DFT results

At the PET-OMat-S (machine-learned potential) level, Co1 Fe1 Mn1 Ni5 in No. 123 shows a GH of 78.34 GPa, a Young's modulus (Voigt–Reuss–Hill average) of 198.4 GPa, a stiffness matrix element C11 of 182.7 GPa, a stiffness matrix element C12 of 109.5 GPa, a stiffness matrix element C13 of 116.5 GPa and a stiffness matrix element C33 of 234.4 GPa.